[GGA-PBEsol] a-SiO₂ with OSi(CH3)3 and OH surface densities of 2.1 and 2.1 nm⁻², band of the bend of OH bonded to Si (mixed with the motion of the slab's own bonds; Si-O stretch of OH bonded to Si; one mode per cell), lateral cell size 1.5 nm² (remark: not checked against measurements; one small patch, and a learned potential made the glass): integrated IR absorption intensity per cell, polarised along the surface normal = 0.3 km/mol
[rev-vdW-DF2] Si(001)-(2×1):H surface, band of the scissor of BH2 bonded to two Si (one mode per cell) at the reacting site after the step BH3(g) + H* → BH2* + H2(g) (at a surface Si atom), lateral cell size 2.4 nm² (remark: not checked against measurements; the product may have lower forms): integrated IR absorption intensity per cell, polarised along the surface normal = 5.0 km/mol
[GGA-PBEsol] β-Si₃N₄(0001) covered with NH₂ (6.0 nm⁻²) and NH (6.0 nm⁻²), band of the N-H stretch of weakly hydrogen-bonded NH bonded to two Si (one mode per cell) at the reacting site after the step N-H* + SiH3(NiPr2) → N-SiH3* + HNiPr2, lateral cell size 1.5 nm² (remark: not checked against measurements; the product may have lower forms; rough, from few k-points): integrated IR absorption intensity per cell, summed over both in-plane polarisations = 180 km/mol